CCSD(T)//ωB97X-D3(BJ) gives the gas-phase dissociative ionization e⁻ + Htriaz → (CH3)2CHNHNNC(CH3)2⁺ + H + 2 e⁻ (parent molecule: 1,3-diisopropyltriazene) an E_th (thermochemical, 0 K) of 9.38 eV.
PBE0-D3(BJ)//ωB97X-D3(BJ) predicts that the gas-phase dissociative ionization e⁻ + VH(vinyl)3 → VH(vinyl)2 + C2H3⁺ + 2 e⁻ (remark: not checked against measurements) has an E_th (thermochemical, 0 K) of 10.80 eV.
B2GP-PLYP-D3(BJ)//ωB97X-D3(BJ) gives the gas-phase dissociative ionization e⁻ + YPhCl2 → YPhCl⁺ + Cl + 2 e⁻ (remark: not checked against measurements) an E_th (thermochemical, 0 K) of 11.17 eV.